Simulation summary

formula & symmetry & case & theory & remark & result \\
\hline
amorphous Ga-Zn-O with Ga:Zn = 1:1 & - & O atom (bonded to 2 Ga and 1 Zn at 1.86 to 1.99 Å), quenched, defect-free, sample ID 2 & r2SCAN meta-GGA & such values missed their lab check; a learned potential made the glass & quadrupole coupling C_Q of ¹⁷O 4.89 MHz; field-gradient asymmetry η 0.28 \\
the gas-phase dissociative electron attachment e⁻ + CH3CCl3 → CCl3 + CH3⁻ & - & parent molecule: 1,1,1-trichloroethane & B2GP-PLYP-D3(BJ)//ωB97X-D3(BJ) & not checked against measurements & thermochemical threshold energy at 0 K 3.62 eV \\
the reaction 5 Al(CH3CH(CH2)CH3)3(g) + 2 Ni(CH2CHCH2)2(g) → Ni2Al3(s) + 2 Al(CH3CH(CH2)CH3)2(CH2CHCH2)(g) + 11 CH3C(CH2)CH3(g) + 2 CH3CCH(g) + 13/2 H2(g) & - & - & ωB97M(2) with measured sublimation enthalpies and rev-vdW-DF2's formation energy of the solid & the same calculation in ωB97M-V missed its lab check & reaction enthalpy at 298 K 7.88 eV \\
4H-SiC(0001), with one H on each top Si atom & - & aniline adsorbed, 0.98 nm² cell & optB88-vdW//r2SCAN+rVV10 & not checked against measurements; on the hexagonally stacked one of this polytype's two terraces & molecular adsorption energy (negative if bound) -0.57 eV \\
amorphous InGaZnO4 of low density (4.75 g/cm³) & - & O atom (neighbours Ga at 1.84 Å (which has 3 O), Zn at 1.92 Å (4 O), In at 2.08 Å (5 O); 2.85 Å from the defect) at an O vacancy (charge +1; the missing O was bonded to 2 In and 1 Ga; nearest metals In at 1.8 Å, Ga at 2.0 Å, Zn at 3.0 Å, In at 3.1 Å and Ga at 3.4 Å) & LAK on r2SCAN geometries & a learned potential made the glass; this form is never the stable one in HSE06 & net s spin on the atom (in its PAW sphere) 0.004 electrons; net p spin on the atom (in its PAW sphere) 0.064 electrons \\
clean Ge(001)-2×1 & - & reaction PH3(g) → PH2* + H* (dissociative adsorption; PH2 goes to the Si atom and H to the Ge atom) at the two atoms of one dimer (bare Ge and bare Si), 2.56 nm² cell & RPBE//r2SCAN+rVV10 & r2SCAN+rVV10 missed its lab check on barriers & activation barrier (from the adsorbed state) 0.80 eV; transition-state energy (relative to the separated reactants) 0.20 eV; reverse barrier 1.34 eV \\
hydroxylated monoclinic HfO2(-111), with 2.3 terminal OH and 2.3 bridging OH per nm² & - & reaction O-HfCl3* + OH → O-HfCl2(OH)* + Cl (ligand's substitution by a radical; following O-H* + HfCl4 → O-HfCl3* + HCl; the grafted Hf is bonded to two O and one OH of the surface), 1.31 nm² cell & RPBE//r2SCAN+rVV10 & not checked against measurements & reaction energy (from the separated reactants to the separated products) -0.88 eV \\
carbon (C) & Fd$\bar{3}$m & sheared along [$\bar{1}$$\bar{1}$2] on (111), cell otherwise free to relax & r2SCAN meta-GGA & on a k-mesh that may miss the band edges & calculated band gap (at 17.5% shear strain) 2.05 eV; calculated band gap (at 21% shear strain) 1.43 eV; calculated band gap (at 24.5% shear strain) 0.76 eV; calculated band gap (at 26.2% shear strain) 0.37 eV; calculated band gap (at 27.1% shear strain) 0.14 eV; calculated band gap (at 27.6% shear strain) 0.00 eV \\
gas-phase reaction W(NEt2)6 → W(NHEt)(NEt2)5 + C2H4 & - & - & ωB97M-V//PBE0-D3(BJ) & not checked against measurements & reaction enthalpy at 298 K 41.6 kJ/mol; Gibbs energy of reaction at 298 K and 1 bar -15 kJ/mol; Gibbs energy of reaction at 500 K and 1 bar -54 kJ/mol; Gibbs energy of reaction at 700 K and 1 bar -93 kJ/mol \\
gas-phase reaction TiPh(OMe)3 → Ti(OMe)3 + Ph & - & - & a collision-limit estimate on ωB97M-V//PBE0-D3(BJ) & not checked against measurements & log10 of an upper bound on the high-pressure rate constant in s⁻¹ (200 °C) -9.4; log10 of an upper bound on the high-pressure rate constant in s⁻¹ (300 °C) -4.2; log10 of an upper bound on the high-pressure rate constant in s⁻¹ (400 °C) -0.5 \\
adlayer of EtCp on Al-terminated RuAl(100) & - & lateral cell area: 1.61 nm² & r2SCAN+rVV10//rev-vdW-DF2 & not checked against measurements & mean formation energy per adsorbate (5.6 per nm², against CH4(g) and H2(g)) 7.81 eV \\
copper dialuminide (CuAl$_2$) & I4/mcm & free-standing [001] NW (diameter 1.91 nm), 96 atoms per unit cell, composition Al$_{64}$Cu$_{32}$, T = 300 K, transport along the wire axis, projected onto atomic spheres & r2SCAN meta-GGA & the k-mesh may miscount a channel & share of the ballistic conductance (on the undercoordinated atoms) 32.0 % \\